tantalum tin sulfide (TaSnS4), two-dimensional structure / PBEsol+SOC / electron work function 5.5 eV
TiTe2, sheet / HSEsol (remark: doubtful: this k-mesh is coarse for a metal) / electron work function 4.9 eV
CrBi2S2Te2, two-dimensional structure, +1.5% biaxial strain in its plane / DFT-PBEsol (remark: doubtful) / electron work function 4.2 eV
HfSTe, sheet, on the lattice of MoSTe / DFT-r2SCAN (remark: doubtful) / electron work function 5.2 eV
niobium dioxide (NbO2), two-dimensional structure / DFT-r2SCAN / electron work function 7.1 eV
chlorine (Cl), two-dimensional structure / DFT-HSE06 (remark: doubtful: this k-mesh is coarse for a metal) / electron work function 6.5 eV
PbSiCSn, sheet / DFT-r2SCAN (remark: doubtful) / electron work function 4.5 eV
TiSeTe, two-dimensional structure, +2% uniaxial strain along a shortest lattice vector / rSCAN (remark: doubtful) / electron work function 5.2 eV
HfTiSe2Te2, two-dimensional structure, +2.4% uniaxial strain in its plane, at right angles to a shortest lattice vector, other dimensions held / DFT-PBEsol / electron work function 5.1 eV
carbon (C), two-dimensional structure, -1.5% biaxial strain in its plane / DFT-PBEsol (remark: doubtful) / electron work function 4.2 eV
NbSe2, sheet / DFT-PBEsol / electron work function 5.6 eV
molybdenum rhenium sulfide (MoReS4), two-dimensional structure / optB88-vdW / electron work function 4.7 eV
niobium tin sulfide (NbSn3S8), two-dimensional structure / DFT-PBEsol / electron work function 6.0 eV
TaSeS, two-dimensional structure / DFT-PBE (remark: doubtful) / electron work function 5.6 eV
titanium diselenide (TiSe2), two-dimensional structure / WC / electron work function 5.4 eV
Mn2PVS6, sheet / DFT-PBE (remark: doubtful) / electron work function 5.2 eV
tantalum molybdenum selenide (TaMoSe4), two-dimensional structure, -3% uniaxial strain in its plane, at right angles to a shortest lattice vector / rev-vdW-DF2 / electron work function 5.6 eV
indium(III) telluride (In2Te3), two-dimensional structure / PBE+D3(BJ) / electron work function 5.3 eV
zirconium tin selenide (ZrSnSe4), two-dimensional structure, +0.8% biaxial strain in its plane / PBE+SOC / electron work function 5.8 eV
TiSnS2Se2, sheet / DFT-PBEsol (remark: doubtful) / electron work function 5.9 eV
tantalum molybdenum telluride (TaMoTe4), two-dimensional structure / rev-vdW-DF2 / electron work function 5.2 eV
vanadium tungsten selenide (VWSe4), two-dimensional structure, on the lattice of NbWSe4 / r2SCAN+rVV10 / electron work function 5.6 eV
tantalum tin selenide (TaSnSe4), two-dimensional structure / revPBE / electron work function 5.1 eV
VSnS2Se2, two-dimensional structure / DFT-PBE / electron work function 5.7 eV